[HSE06 hybrid DFT] non-crystalline indium-gallium-zinc-oxygen (14.3 at.% In, 14.3 at.% Ga, 14.3 at.% Zn and 57.1 at.% O), Te substituting for Ga, average over sites (remark: this method failed its lab check; a learned potential made the glass): effective correlation energy U_eff at q = +2 = -0.88 eV